First-principles data

Crystal, Space group, Case, Theory, "Electronic permittivity, as AMSET was given it"
ZrSnO₃, R3m, "temperature: 900, bands: hse06, carriers: holes, doping: 19", perturbation theory (r2SCAN), 5.3
BiInTe, Pnma, "temperature: 300, bands: hse06, carriers: holes, doping: 19", perturbation theory (r2SCAN), 14.5
IrSbTe, P2₁3, -, perturbation theory (r2SCAN), 17.8
K₃As, P6₃/mmc, -, perturbation theory (r2SCAN), 6.2
Ba₄In₂Te₂Se₅, Imm2, "temperature: 600, bands: hse06, carriers: electrons, doping: 19", perturbation theory (r2SCAN), 4.7
wurtz-stannite Ag₂CdSiS₄, -, -, perturbation theory (r2SCAN), 5.8
ordered Mg₀.₁₂₅Zn₀.₈₇₅O, P3m1, -, perturbation theory (r2SCAN), 4.1
K₂Te₃, Pnma, -, perturbation theory (r2SCAN), 8.6
pyroxene-type BiGaO₃, -, -, perturbation theory (r2SCAN), 4.8
NaInCl₃, R3, -, perturbation theory (r2SCAN), 3.2
wurtzite-stannite Cu2ZnGeS4, Pmn21, -, perturbation theory (r2SCAN), 7.7
Na2ZnSiO4, Pc, -, perturbation theory (r2SCAN), 2.6